molybdenum (space group Im3̄m, No. 229), Zr randomly substituted for Mo, 6.0 defects per 100 lattice sites by PBEsol → minimum interatomic distance r_min for Zr-Zr pairs 2.78 angstrom, minimum interatomic distance r_min for Zr-Mo pairs 2.67 angstrom, minimum interatomic distance r_min for Mo-Mo pairs 2.60 angstrom